Within PBEsol ΔSCF on r2SCAN+rVV10 geometries, a C atom (in C6H6N; bonded to H and 2 C; one of 5 alike) of the adsorbed product of the step OH* + aniline → NHPh* + H2O on hydroxylated monoclinic HfO2(-111), with 2.3 terminal OH and 2.3 bridging OH per nm² (coverage 0.76 per nm²) (remark: not checked against measurements; the product may have lower forms) is found to have a core-level C 1s binding-energy shift (relative to C bonded to H and 2 C in gaseous aniline, C-C 1.39 to 1.40 Å) of -0.66 eV.

A C atom (in C2CoNO3; bonded to O and Co; one of 2 alike) of the adsorbed product of the step Co(CO)3(NO) → Co(CO)2(NO)* + CO on α-cristobalite SiO2(101) with 4.9 single silanols per nm² (coverage 0.61 per nm²) was studied in PBEsol ΔSCF on r2SCAN+rVV10 geometries (remark: not checked against measurements; the product may have lower forms), where its core-level C 1s binding-energy shift (relative to C bonded to O and Co in gaseous Co(CO)3(NO)) equals -1.14 eV.

Within PBEsol ΔSCF on r2SCAN+rVV10 geometries, a C atom (bonded to 3 H and Ga; one of 2 alike) of intact adsorbed GaMe3 on bare monoclinic ZrO2(-111) (coverage 0.75 per nm²) (remark: not checked against measurements) is found to have a core-level C 1s binding-energy shift (relative to C bonded to 3 H and Ga in gaseous GaMe3) of -1.06 eV.

Within PBEsol ΔSCF on r2SCAN+rVV10 geometries, a C atom (in CH3; bonded to 3 H, and to Al of the surface) of reacted InMe3 (split into C2H6In (on O) and CH3 (on Al)) on clean amorphous Al₂O₃ surface (coverage 0.90 per nm²) (remark: not checked against measurements; one small patch, and a learned potential made the glass; other products may be lower) is found to have a core-level C 1s binding-energy shift (relative to C bonded to 3 H and In in gaseous InMe3) of -0.40 eV.

Within r2SCAN ΔSCF on r2SCAN+rVV10 geometries, a C atom (in C4H10Ga; bonded to 2 H, C and Ga; C-C 1.53 Å, C-Ga 1.98 Å) of reacted GaEt3 (split into C4H10Ga (on O) and C2H5 (on Ga)) on β-Ga₂O₃ (010) surface without adsorbates (coverage 0.73 per nm²) (remark: not checked against measurements; the surface is metastable, as it has a lower form; other products may be lower) is found to have a core-level C 1s binding-energy shift (relative to C bonded to 2 H, C and Ga in gaseous GaEt3) of 0.70 eV, an initial-state part of the C 1s shift (relative to C bonded to 2 H, C and Ga in gaseous GaEt3) of 2.00 eV and a final-state (screening) part of the C 1s shift (relative to C bonded to 2 H, C and Ga in gaseous GaEt3) of -1.30 eV.

Re_Si in 4H-SiC (4H polytype, charge -1, on the Si site with 4 C at 1.89 to 1.90 Å, atom: C with 3 Si at 1.83 Å and 1 Re at 2.03 Å, 2.0 Å from the defect) was studied in PBEsol ΔSCF on r2SCAN geometries (remark: such values missed their lab check), where its core-level C 1s binding-energy shift (relative to the same site in the perfect crystal) equals -0.79 eV and its core-level C 1s binding-energy shift (relative to the mean over C's sites in the perfect crystal) equals -0.82 eV.

A C atom (in C7H9; bonded to H and 2 C; C-C 1.39 to 1.44 Å) of the adsorbed product of the step Ru(EtCp)2 → Ru(EtCp)* + EtCp* on Ir(111), with a quarter layer of O in fcc hollows (2×2) (coverage 0.98 per nm²) was studied in r2SCAN ΔSCF on r2SCAN+rVV10 geometries (remark: not checked against measurements; the product may have lower forms), where its core-level C 1s binding-energy shift (relative to C bonded to H, 2 C and Ru in gaseous Ru(EtCp)2, the lower in binding energy of 2 such, after adding the adsorbate-free surface's work function) equals -0.66 eV, its initial-state part of the C 1s shift (relative to C bonded to H, 2 C and Ru in gaseous Ru(EtCp)2, the lower in binding energy of 2 such, after adding the adsorbate-free surface's work function) equals 2.31 eV and its final-state (screening) part of the C 1s shift (relative to C bonded to H, 2 C and Ru in gaseous Ru(EtCp)2, the lower in binding energy of 2 such, after adding the adsorbate-free surface's work function) equals -2.97 eV.

A C atom (in C5H4F3O2, which has no bond to the surface; bonded to 3 H and C) of reacted trifluoroacetylacetone (enol) (split into C5H4F3O2 (with no bond to the surface) and H (on N)) on β-Si3N4(0001) with 6.0 NH2 and 6.0 NH per nm² (coverage 0.67 per nm²) was studied in HSE06 ΔSCF on r2SCAN+rVV10 geometries (remark: not checked against measurements; other products may be lower), where its core-level C 1s binding-energy shift (relative to C bonded to 3 H and C in gaseous Htfac) equals -2.61 eV.